Computed values

PET-OMAD-S (machine-learned potential) predicts that tetragonal Rh2PdSn in I4/mmm has a modulus of rigidity (Hill average) of 62.41 GPa, a Young's modulus E in the Hill approximation of 169.4 GPa, a c11 of 256.7 GPa, a c12 of 140.5 GPa, a c13 of 186.1 GPa and a c33 of 253.2 GPa.
SevenNet-l3i5 (machine-learned potential) predicts that Ca at the Mg position (Ca(Mg)) (next to 1 Mg, 9 Ni, 3 Rh and 3 Y) in monoclinic Mg3YRhNi7 in Cm (1-in-9 replacement) has a substitution energy E_sub of 0.17 eV.
r2SCAN gives a neutral Y-on-Ag antisite (Y(Ag)) in monoclinic YAgSnTe3 in P2_1/m (24-atom supercell) a computed width of the largest electronic gap close to E_F of 0.549 eV and a computed highest occupied to lowest unoccupied eigenvalue gap of 0.000 eV.
DD-PBE0 gives Te at the I position (Te(I)) in rhombohedral Li2YO6I in R-3 (1-in-4 replacement) (remark: doubtful: the run may have ended in a false, metastable or unconverged electronic or spin state) a computed width of the largest electronic gap close to E_F of 4.664 eV and a computed highest occupied to lowest unoccupied eigenvalue gap of 0.000 eV.